Simulation summary

- hexagonal Ti4AlN3 (P6_3/mmc), +3% biaxial strain in the (10-10) plane: optPBE-vdW energy relative to the unstrained cell 24.70 meV/atom, mean in-plane stress, positive in tension 11.07 GPa
- monoclinic Li4CdN2 (C2/m), -1.2% biaxial strain in the (0001) plane: MACE-MPA-0 (machine-learned potential) energy relative to the unstrained cell 1.411 meV/atom, mean in-plane stress, positive in tension -1.725 GPa
- monoclinic La3AsS3 (P2_1/m), -1.6% uniaxial strain along [001]: PBEsol energy relative to the unstrained cell 1.689 meV/atom, uniaxial stress, positive in tension -1.207 GPa
- nickeline (nickel arsenide) (P6_3/mmc), -1.5% biaxial strain in the (10-10) plane: PET-OMat-S (machine-learned potential) energy relative to the unstrained cell 3.601 meV/atom, mean in-plane stress, positive in tension -2.676 GPa
- rhombohedral CaSn2Bi2 (R-3m), -3% biaxial strain in the (10-10) plane, other dimensions held: PET-OMAD-S (machine-learned potential) energy relative to the unstrained cell 16.39 meV/atom, mean in-plane stress, positive in tension -3.001 GPa
- tetragonal Ta5Nb3 (P4/mmm), +1.5% biaxial strain in the (001) plane, other dimensions held: PBEsol (remark: doubtful) energy relative to the unstrained cell 9.458 meV/atom
- orpiment (arsenic trisulfide), +1% biaxial strain in the (010) plane: PET-OMat-S+D3(BJ) (machine-learned potential) energy relative to the unstrained cell 1.187 meV/atom, mean in-plane stress, positive in tension 0.831 GPa
- CrF6 (R-3), -0.75% biaxial strain in the (11-20) plane: r2SCAN+rVV10 energy relative to the unstrained cell 0.619 meV/atom, mean in-plane stress, positive in tension -0.359 GPa